Simulation summary

Compound, Case, Theory, Remark, Atoms-in-molecules (AIM) charge of the reacting N atom at the transition state [e], Atoms-in-molecules (AIM) charge of the reacting Ru atom at the transition state [e], Atoms-in-molecules (AIM) charge of the reacting C atom at the transition state [e]
a-Si3N4 surface bearing 4.3 NH2 groups and 4.3 NH groups per nm², "reaction Ru(tmm)(CO)3 → Ru(tmm)(CO)2* + CO (Ru(tmm)(CO)3 = tricarbonyl(trimethylenemethane)ruthenium) at a full inhibitor layer of trichloro(propyl)silane (bound by Si(nPr)Cl3 + H* → SiC3H7Cl2* + HCl; 2.6 per nm²), less one molecule per cell,, in-plane cell area 1.16 nm²", r²SCAN+rVV10, an unconfirmed saddle; one patch of a glass that a learned potential made; the slab has a lower form, -1.57, 0.82, 1.17